{"compound": "PbB₂ZrO₆", "space_group": "R3̄", "method": "r²SCAN", "mh* (harmonic average over directions) [m_e]": 2.123}
{"compound": "RbKSe", "space_group": "F4̄3m", "method": "LDA", "remark": "doubtful", "mh* (harmonic average over directions) [m_e]": 2.233}
{"compound": "KRbMg2Bi2", "space_group": "P4mm", "method": "r²SCAN", "remark": "doubtful", "mh* (harmonic average over directions) [m_e]": 0.461}
{"compound": "CaScCuTe3", "space_group": "P21/m", "method": "r²SCAN", "mh* (harmonic average over directions) [m_e]": 0.413}
{"compound": "Cs₂KYNb₂O₈", "space_group": "P3m1", "method": "r2SCAN+D3(BJ)", "remark": "doubtful", "mh* (harmonic average over directions) [m_e]": 3.432}
{"compound": "KGdPo2", "space_group": "P63/mmc", "method": "HSE", "mh* (harmonic average over directions) [m_e]": 0.284, "largest atomic spin magnetic moment [Bohr magnetons]": 7.066}
{"compound": "InAlS₂", "space_group": "Ima2", "method": "OFR2", "mh* (harmonic average over directions) [m_e]": 0.526}
{"compound": "MgCu₂Te₂", "space_group": "R3̄m", "method": "r²SCAN", "mh* (harmonic average over directions) [m_e]": 0.373}
{"compound": "PbHg₄S₅", "space_group": "Imm2", "method": "GGA-PBEsol", "mh* (harmonic average over directions) [m_e]": 1.769}
{"compound": "Ag₂BiSbSe₄", "space_group": "P2/m", "method": "LMBJ", "mh* (harmonic average over directions) [m_e]": 0.407}
{"compound": "Ba₂CN₂I₂", "space_group": "C2/m", "method": "GGA-PBEsol", "mh* (harmonic average over directions) [m_e]": 1.140, "Hill-averaged shear modulus GH [GPa]": 9.15, "polycrystalline Young's modulus (Hill) [GPa]": 24.98, "Poisson's ratio νH in the Hill approximation": 0.364, "longitudinal acoustic velocity (polycrystalline average) [km/s]": 3.019}
{"compound": "Ra₄BiP₃H₄", "space_group": "R3m", "method": "r²SCAN", "mh* (harmonic average over directions) [m_e]": 0.291}
{"compound": "B4P2AsSb", "space_group": "P-4m2", "method": "HLE17", "mh* (harmonic average over directions) [m_e]": 0.283}
{"compound": "Bi2VSbO8", "space_group": "I-4", "method": "LDA", "mh* (harmonic average over directions) [m_e]": 1.198}
{"compound": "LaInS₂", "space_group": "Amm2", "method": "mBEEF", "remark": "doubtful: the gap is so narrow that the bands may be inverted", "mh* (harmonic average over directions) [m_e]": 0.346}
{"compound": "Hg₂MnZnS₂Se₂", "space_group": "P1", "method": "r2SCAN+rVV10", "mh* (harmonic average over directions) [m_e]": 0.330, "largest atomic spin magnetic moment [Bohr magnetons]": 4.353}